Simulation summary

MnSiB (I4mm), (110) surface, no spin by r²SCAN => surface energy 2.46 J/m2
LiCu2VO4 (Pmn21), (120) surface plane by r²SCAN => surface energy 0.48 J/m2